Computed values

GGA-PBE gives the (001) surface of rock-salt NbC [Fm-3m] (4.5 Å film) a surface energy σ of 1.55 J/m2. When NbC (Fm-3m) is measured, the mean surface energy is 2.35 J/m².
GGA-PBEsol gives the (111) surface of L12 NbRu3 [Pm-3m] (11.2 Å film) (remark: doubtful: it includes the strain energy of another functional's geometry) a surface energy σ of 2.59 J/m2.
SevenNet-0 (machine-learned potential) predicts that the (110) surface of In [Im-3m] (5.4 Å film) has a surface energy σ of 0.23 J/m2. Measurements on In (I4/mmm) find a mean surface energy of 0.674 J/m² (high temperature, near melting point).
PET-OMat-S (machine-learned potential) gives the (11-20) face of AlBNSb [R3m] (film 10.2 angstroms in thickness) a surface energy σ of 0.32 J/m2.
GGA-PBE gives the (001) face of rocksalt ZrN (film 11.5 angstroms in thickness) a surface energy σ of 1.36 J/m2.
DFT-LDA predicts that the (100) face of LiNiO2 [C2/m] (film 7.1 angstroms in thickness) (remark: doubtful: it includes the strain energy of another functional's geometry) has a surface energy σ of 1.65 J/m2.
GGA-PBE gives the (11-20) face of NiFe [R-3m] (film 4.9 angstroms in thickness) (remark: doubtful: it includes the strain energy of another functional's geometry) a surface energy σ of 2.62 J/m2.
vdW-DF predicts that the (10-10) surface of HfTi2N3 [P-3m1] (10.6 Å film) (remark: doubtful: it includes the strain energy of another functional's geometry) has a surface energy σ of 2.53 J/m2.
PET-OMAD-S (machine-learned potential) gives the (110) surface of ZnTe [F-43m] (8.6 Å film) a surface energy σ of 0.31 J/m2. In the lab, the (110) surface of ZnTe (F-43m) shows a surface energy of 0.56 J/m² ((110) face, fracture energy, fracture experiments).
rigid-ion Morse (force field) gives the (111) face of cuprite Cu2O (film 12.4 angstroms in thickness) a surface energy σ of 0.73 J/m2.
GGA-PBE predicts that the (100) surface of FeNiTlS2 [I-4m2] (3.7 Å film) (remark: not the ground state; doubtful: it includes the strain energy of another functional's geometry) has a surface energy σ of 0.41 J/m2.
PW91+U gives the (110) face of chalcopyrite CuAlS2 [I-42d] (film 3.8 angstroms in thickness) (remark: doubtful: it includes the strain energy of another functional's geometry) a surface energy σ of 0.44 J/m2.
r2SCAN meta-GGA gives the (10-10) face of hexagonal close-packed Ir (film 7.1 angstroms in thickness) a surface energy σ of 2.40 J/m2.
SevenNet-l3i5 (machine-learned potential) gives the (11-20) face of GaAlN2 [P3m1] (film 7.9 angstroms in thickness) a surface energy σ of 1.90 J/m2.
GGA-PBE predicts that the (100) face of layered perovskite LiLaTiO4 (film 5.6 angstroms in thickness) has a surface energy σ of 0.90 J/m2.
MACE-MPA-0 (machine-learned potential) gives the (11-20) face of Si2CGe [P3m1] (film 6.8 angstroms in thickness) a surface energy σ of 0.71 J/m2.
vdW-DF-C09 gives the (010) face of Li4AlTaO6 [Amm2] (film 10.3 angstroms in thickness) (remark: doubtful: it includes the strain energy of another functional's geometry) a surface energy σ of 0.79 J/m2.
DFT-LDA predicts that the (100) face of YAlO3 perovskite (film 5.3 angstroms in thickness) (remark: doubtful: it includes the strain energy of another functional's geometry) has a surface energy σ of 1.88 J/m2.
GGA-PBEsol predicts that the (11-20) surface of Al2CS [R3m] (5.2 Å film) has a surface energy σ of 1.44 J/m2.
PET-OMat-S (machine-learned potential) predicts that the (11-20) face of Cd2Zn3S5 [R3m] (film 6.0 angstroms in thickness) has a surface energy σ of 0.35 J/m2.
PET-OMat-S+D3(BJ) (machine-learned potential) predicts that the (11-20) face of In5P4Sb [R3m] (film 6.4 angstroms in thickness) has a surface energy σ of 0.71 J/m2.
PET-OMat-S (machine-learned potential) gives the (110) face of MnNi4 [I4/mmm] (film 6.9 angstroms in thickness) a surface energy σ of 2.20 J/m2.
PET-OMAD-S (machine-learned potential) predicts that the (110) surface of MgO [Fm-3m] (15.0 Å film) has a surface energy σ of 2.30 J/m2. Experimentally, MgO (Fm-3m) has a mean surface energy of 1 J/m² (298 K, in vacuum).
PBE+D3(BJ) gives the (110) surface of zinc-blende GaP [F-43m] (3.9 Å film) a surface energy σ of 0.82 J/m2. Measurements on it find a surface energy of 0.94 J/m² ((110) face, fracture energy, fracture experiments).
DFT-LDA predicts that the (100) face of SnSi2CGe2 [Imm2] (film 3.8 angstroms in thickness) has a surface energy σ of 1.00 J/m2.
PBE+D3(BJ) predicts that the (11-20) face of Au2AgSn [P-6m2] (film 8.3 angstroms in thickness) (remark: doubtful: it includes the strain energy of another functional's geometry) has a surface energy σ of 0.79 J/m2.
r2SCAN meta-GGA gives the (100) face of Ba2Ni5Ge4 [C2/m] (film 5.4 angstroms in thickness) (remark: doubtful: it includes the strain energy of another functional's geometry) a surface energy σ of 1.09 J/m2.
GGA-PBE predicts that the (100) face of HfZrO4 [C2/m] (film 5.9 angstroms in thickness) (remark: doubtful: the cells may differ in a second way, such as a distortion that only some of them made, so their differences needn't come from the stated change) has a surface energy σ of 0.81 J/m2.
SevenNet-l3i5 (machine-learned potential) predicts that the (100) face of TiO2-B (film 5.9 angstroms in thickness) has a surface energy σ of 0.36 J/m2. In experiments on TiO2 (rutile, P42/mnm), the mean surface energy is 2.2 J/m² (anhydrous surface).
GGA-PBEsol predicts that the (10-10) surface of WMoGe2 [P-3m1] (8.2 Å film) has a surface energy σ of 1.95 J/m2.
r2SCAN meta-GGA predicts that the (110) surface of gamma-TiAl [P4/mmm] (12.0 Å film) has a surface energy σ of 1.78 J/m2.
PW91 gives the (010) surface of In2Ga2PAs3 [Cm] (6.2 Å film) (remark: doubtful: it includes the strain energy of another functional's geometry) a surface energy σ of 0.52 J/m2.